Compound	Space group	Functional	Volume [Å³ per atom]
K2Dy(CO3)(PO4)	P21/m	r2SCAN	16.6